{"formula": "non-crystalline InGaZnO4", "case": "one N2 molecule", "xc": "transition-state theory on rev-vdW-DF2 on r²SCAN+rVV10 geometries", "remark": "not checked against measurements; a learned potential made the glass; uncertain by an order of magnitude or more; a real film may be far more permeable; in some cells the gas reacts beyond the saddle, or the gas is partly an ion, which semilocal DFT favours, or a lower path may be missing, or what the saddle joins is unconfirmed, or the barrier is only a lower bound for its path, or one of the path's saddles is unconfirmed, so the barrier may be too low", "5-cell median of log₁₀ permeability at 25 °C in the dilute limit, with permeability in mol·m/(m²·s·Pa)": -80.1, "5-cell median of log₁₀ permeability at 200 °C in the dilute limit, with permeability in mol·m/(m²·s·Pa)": -55.9, "5-cell median of log₁₀ permeability at 400 °C in the dilute limit, with permeability in mol·m/(m²·s·Pa)": -43.6}
{"formula": "non-crystalline As2Se3", "case": "one triplet O2 molecule", "xc": "transition-state theory on rev-vdW-DF2 on r²SCAN+rVV10 geometries", "remark": "not checked against measurements; a learned potential made the glass; the search can miss sites where the gas takes an electron or reacts; uncertain by an order of magnitude or more; a real film may be far more permeable; in some cells a lower path may be missing, or the top is approximate, as no saddle converged, or what the saddle joins is unconfirmed, or the barrier is only a lower bound for its path, or one of the path's saddles is unconfirmed, so the barrier may be too low", "5-cell median of log₁₀ permeability at 25 °C in the dilute limit, with permeability in mol·m/(m²·s·Pa)": -24.1, "5-cell median of log₁₀ permeability at 200 °C in the dilute limit, with permeability in mol·m/(m²·s·Pa)": -20.7, "5-cell median of log₁₀ permeability at 400 °C in the dilute limit, with permeability in mol·m/(m²·s·Pa)": -18.9}
{"formula": "non-crystalline La2Si2O7", "case": "one N2 molecule", "xc": "transition-state theory on r²SCAN on r²SCAN+rVV10 geometries", "remark": "not checked against measurements; a learned potential made the glass; uncertain by an order of magnitude or more; a real film may be far more permeable; in some cells a lower path may be missing, or what the saddle joins is unconfirmed, or the top is approximate, as no saddle converged, or the barrier is only a lower bound for its path, or one of the path's saddles is unconfirmed, so the barrier may be too low", "5-cell median of log₁₀ permeability at 25 °C in the dilute limit, with permeability in mol·m/(m²·s·Pa)": -62.0, "5-cell median of log₁₀ permeability at 200 °C in the dilute limit, with permeability in mol·m/(m²·s·Pa)": -44.8, "5-cell median of log₁₀ permeability at 400 °C in the dilute limit, with permeability in mol·m/(m²·s·Pa)": -36.1, "5-cell median of log₁₀ permeability at 900 °C in the dilute limit, with permeability in mol·m/(m²·s·Pa)": -27.1}
{"formula": "non-crystalline MgAl2O4", "case": "one H2O molecule, at the migration bottleneck of one glass model, centred 1.09 Å from the nearest atom before gas insertion, tightest contact 1.47 Å from guest H to host O", "xc": "transition-state theory on r²SCAN+rVV10", "remark": "not checked against measurements; a learned potential made the glass; bonds of the glass change; for the intact gas, which may also react with the glass; the gas reacts beyond the saddle; uncertain by an order of magnitude or more; a real film may be far more permeable", "log10 of that cell's dilute-gas permeability in mol/(m s Pa) at 25 °C": -58.4, "log10 of that cell's dilute-gas permeability in mol/(m s Pa) at 200 °C": -42.9, "log10 of that cell's dilute-gas permeability in mol/(m s Pa) at 400 °C": -35.0}
{"formula": "non-crystalline GeSe2", "case": "one H2 molecule", "xc": "transition-state theory on rev-vdW-DF2 on r²SCAN+rVV10 geometries", "remark": "not checked against measurements; a learned potential made the glass; uncertain by an order of magnitude or more; a real film may be far more permeable", "5-cell median of log₁₀ permeability at 25 °C in the dilute limit, with permeability in mol·m/(m²·s·Pa)": -19.3, "5-cell median of log₁₀ permeability at 200 °C in the dilute limit, with permeability in mol·m/(m²·s·Pa)": -16.9, "5-cell median of log₁₀ permeability at 400 °C in the dilute limit, with permeability in mol·m/(m²·s·Pa)": -15.5}
{"formula": "non-crystalline Al2SiO5", "case": "one Kr atom", "xc": "transition-state theory on r²SCAN+rVV10", "remark": "not checked against measurements; a learned potential made the glass; uncertain by an order of magnitude or more; a real film may be far more permeable; in some cells one of the path's saddles is unconfirmed, so the barrier may be too low", "5-cell median of log₁₀ permeability at 25 °C in the dilute limit, with permeability in mol·m/(m²·s·Pa)": -75.3, "5-cell median of log₁₀ permeability at 200 °C in the dilute limit, with permeability in mol·m/(m²·s·Pa)": -52.9, "5-cell median of log₁₀ permeability at 400 °C in the dilute limit, with permeability in mol·m/(m²·s·Pa)": -41.5, "5-cell median of log₁₀ permeability at 900 °C in the dilute limit, with permeability in mol·m/(m²·s·Pa)": -30.0}
{"formula": "amorphous GeS2", "case": "one CO2 molecule, at one cell's bottleneck, centred 2.52 Å from the nearest atom of the undisturbed glass, closest contact O to S 2.88 Å", "xc": "transition-state theory on r²SCAN+rVV10", "remark": "not checked against measurements; a learned potential made the glass; the barrier is only a lower bound for its path; uncertain by an order of magnitude or more; a real film may be far more permeable", "log10 of that cell's dilute-gas permeability in mol/(m s Pa) at 200 °C": -19.8, "log10 of that cell's dilute-gas permeability in mol/(m s Pa) at 400 °C": -18.4}
{"formula": "non-crystalline Nb2O5", "case": "one H2O molecule", "xc": "transition-state theory on PBE0-D3(BJ) on r²SCAN+rVV10 geometries", "remark": "not checked against measurements; a learned potential made the glass; for the intact gas, which may also react with the glass; uncertain by an order of magnitude or more; a real film may be far more permeable; in some cells one of the path's saddles is unconfirmed, so the barrier may be too low, or a lower path may be missing, or what the saddle joins is unconfirmed, or the barrier is only a lower bound for its path, or the energy may include a settling of the glass", "5-cell median of log₁₀ permeability at 200 °C in the dilute limit, with permeability in mol·m/(m²·s·Pa)": -19.2, "5-cell median of log₁₀ permeability at 400 °C in the dilute limit, with permeability in mol·m/(m²·s·Pa)": -18.1}
{"formula": "hydrogenated amorphous silicon, with 10% H (modelled as H12Si108)", "case": "one Kr atom, at one cell's bottleneck, in a ring of 16 Si atoms, centred 1.36 Å from the nearest atom of the undisturbed glass, closest contact Kr to H 2.31 Å", "xc": "transition-state theory on r²SCAN+rVV10", "remark": "not checked against measurements; a learned potential made the glass; uncertain by an order of magnitude or more; a real film may be far more permeable", "log10 of that cell's dilute-gas permeability in mol/(m s Pa) at 25 °C": -56.7, "log10 of that cell's dilute-gas permeability in mol/(m s Pa) at 200 °C": -41.1, "log10 of that cell's dilute-gas permeability in mol/(m s Pa) at 400 °C": -33.1}
{"formula": "non-crystalline CaMgSi2O6", "case": "one He atom, at one cell's bottleneck, in a ring of 3 Ca, 1 Mg, 2 Si and 6 O atoms, centred 1.56 Å from the nearest atom of the undisturbed glass, closest contact He to O 2.15 Å", "xc": "transition-state theory on r²SCAN+rVV10", "remark": "not checked against measurements; a learned potential made the glass; bonds of the glass change; uncertain by an order of magnitude or more; a real film may be far more permeable", "log10 of that cell's dilute-gas permeability in mol/(m s Pa) at 25 °C": -28.3, "log10 of that cell's dilute-gas permeability in mol/(m s Pa) at 200 °C": -22.7, "log10 of that cell's dilute-gas permeability in mol/(m s Pa) at 400 °C": -19.8, "log10 of that cell's dilute-gas permeability in mol/(m s Pa) at 900 °C": -16.9}
{"formula": "amorphous GeSe", "case": "one H2O molecule, at one cell's bottleneck, centred 1.66 Å from the nearest atom of the undisturbed glass, closest contact H to Se 2.19 Å", "xc": "transition-state theory on r²SCAN+rVV10", "remark": "not checked against measurements; a learned potential made the glass; a lower path may be missing; uncertain by an order of magnitude or more; a real film may be far more permeable", "log10 of that cell's dilute-gas permeability in mol/(m s Pa) at 200 °C": -24.4, "log10 of that cell's dilute-gas permeability in mol/(m s Pa) at 400 °C": -21.6}
{"formula": "amorphous GeO2", "case": "one HF molecule", "xc": "transition-state theory on rev-vdW-DF2 on r²SCAN+rVV10 geometries", "remark": "not checked against measurements; a learned potential made the glass; uncertain by an order of magnitude or more; a real film may be far more permeable; in some cells a lower path may be missing, or the gas reacts beyond the saddle, or one of the path's saddles is unconfirmed, so the barrier may be too low", "5-cell median of log₁₀ permeability at 200 °C in the dilute limit, with permeability in mol·m/(m²·s·Pa)": -15.2, "5-cell median of log₁₀ permeability at 400 °C in the dilute limit, with permeability in mol·m/(m²·s·Pa)": -15.1}
{"formula": "silicon-rich hydrogenated amorphous silicon nitride (SiN:H) with 13% H (modelled as Si52N56H16)", "case": "one NH3 molecule, at one cell's bottleneck, in a ring of 8 Si and 7 N atoms, centred 1.47 Å from the nearest atom of the undisturbed glass, closest contact H to H 1.57 Å", "xc": "transition-state theory on r²SCAN+rVV10", "remark": "not checked against measurements; the glass is a bond-switching model; may hold only below about 10^5 Pa; for the intact gas, which may also react with the glass; one of the path's saddles is unconfirmed, so the barrier may be too low; a lower path may be missing; uncertain by an order of magnitude or more; a real film may be far more permeable", "log10 of that cell's dilute-gas permeability in mol/(m s Pa) at 25 °C": -71.9}
{"formula": "amorphous Si40O70 (SiOₓ, x = 1.75)", "case": "one triplet O2 molecule", "xc": "transition-state theory on r²SCAN+rVV10", "remark": "not checked against measurements; the glass is a bond-switching model; the search can miss sites where the gas takes an electron or reacts; may hold only below about 10^5 Pa; uncertain by an order of magnitude or more; a real film may be far more permeable", "5-cell median of log₁₀ permeability at 25 °C in the dilute limit, with permeability in mol·m/(m²·s·Pa)": -27.8}
{"formula": "non-crystalline ZnSnO3", "case": "one H2O molecule", "xc": "transition-state theory on r²SCAN+rVV10", "remark": "not checked against measurements; a learned potential made the glass; for the intact gas, which may also react with the glass; may be too low, as a cell with no path isn't counted; uncertain by an order of magnitude or more; a real film may be far more permeable", "log10 of the permeability in mol/(m s Pa) at 200 °C, dilute gas, median from one cell": -43.9, "log10 of the permeability in mol/(m s Pa) at 400 °C, dilute gas, median from one cell": -35.8}
{"formula": "non-crystalline Ga2O3", "case": "one Ne atom", "xc": "transition-state theory on r²SCAN on r²SCAN+rVV10 geometries", "remark": "not checked against measurements; a learned potential made the glass; uncertain by an order of magnitude or more; a real film may be far more permeable; in some cells the barrier is only a lower bound for its path, or one of the path's saddles is unconfirmed, so the barrier may be too low, or a lower path may be missing", "5-cell median of log₁₀ permeability at 25 °C in the dilute limit, with permeability in mol·m/(m²·s·Pa)": -55.9, "5-cell median of log₁₀ permeability at 200 °C in the dilute limit, with permeability in mol·m/(m²·s·Pa)": -40.5, "5-cell median of log₁₀ permeability at 400 °C in the dilute limit, with permeability in mol·m/(m²·s·Pa)": -32.7}
{"formula": "non-crystalline TiSi2O6", "case": "one CO2 molecule, at one cell's bottleneck, in a ring of 7 Si and 7 O atoms, centred 1.74 Å from the nearest atom of the undisturbed glass, closest contact C to O 2.56 Å", "xc": "transition-state theory on r²SCAN+rVV10", "remark": "not checked against measurements; a learned potential made the glass; may hold only below about 10^3 Pa; for the intact gas, which may also react with the glass; uncertain by an order of magnitude or more; a real film may be far more permeable", "log10 of that cell's dilute-gas permeability in mol/(m s Pa) at 25 °C": -30.7}
{"formula": "amorphous SiBCN network in which 8% of the atoms are hydrogen (simulation cell Si28B24N54C8H10)", "case": "one NO molecule, at one cell's bottleneck, in a ring of 8 Si, 3 B and 11 N atoms, centred 1.95 Å from the nearest atom of the undisturbed glass, closest contact O to H 2.00 Å", "xc": "transition-state theory on r²SCAN+rVV10", "remark": "not checked against measurements; the glass is a bond-switching model; the search can miss sites where the gas takes an electron or reacts; may hold only below about 10^4 Pa; for the intact gas, which may also react with the glass; uncertain by an order of magnitude or more; a real film may be far more permeable", "log10 of that cell's dilute-gas permeability in mol/(m s Pa) at 25 °C": -28.0}
{"formula": "non-crystalline Al3O3N", "case": "one N2 molecule", "xc": "transition-state theory on rev-vdW-DF2 on r²SCAN+rVV10 geometries", "remark": "not checked against measurements; a learned potential made the glass; for the intact gas, which may also react with the glass; uncertain by an order of magnitude or more; a real film may be far more permeable; in some cells the gas is partly an ion, which semilocal DFT favours, or one of the path's saddles is unconfirmed, so the barrier may be too low, or a lower path may be missing", "5-cell median of log₁₀ permeability at 25 °C in the dilute limit, with permeability in mol·m/(m²·s·Pa)": -100.5, "5-cell median of log₁₀ permeability at 200 °C in the dilute limit, with permeability in mol·m/(m²·s·Pa)": -69.2, "5-cell median of log₁₀ permeability at 400 °C in the dilute limit, with permeability in mol·m/(m²·s·Pa)": -53.3}
{"formula": "non-crystalline SnO2", "case": "one Ne atom", "xc": "transition-state theory on r²SCAN+rVV10", "remark": "not checked against measurements; a learned potential made the glass; uncertain by an order of magnitude or more; a real film may be far more permeable", "5-cell median of log₁₀ permeability at 25 °C in the dilute limit, with permeability in mol·m/(m²·s·Pa)": -60.3, "5-cell median of log₁₀ permeability at 200 °C in the dilute limit, with permeability in mol·m/(m²·s·Pa)": -43.1, "5-cell median of log₁₀ permeability at 400 °C in the dilute limit, with permeability in mol·m/(m²·s·Pa)": -34.4}
{"formula": "non-crystalline Y2O3", "case": "one N2 molecule", "xc": "transition-state theory on r²SCAN+rVV10", "remark": "not checked against measurements; a learned potential made the glass; uncertain by an order of magnitude or more; a real film may be far more permeable; in some cells the gas is partly an ion, which semilocal DFT favours, or a lower path may be missing, or one of the path's saddles is unconfirmed, so the barrier may be too low", "5-cell median of log₁₀ permeability at 25 °C in the dilute limit, with permeability in mol·m/(m²·s·Pa)": -72.7, "5-cell median of log₁₀ permeability at 200 °C in the dilute limit, with permeability in mol·m/(m²·s·Pa)": -51.7, "5-cell median of log₁₀ permeability at 400 °C in the dilute limit, with permeability in mol·m/(m²·s·Pa)": -40.9}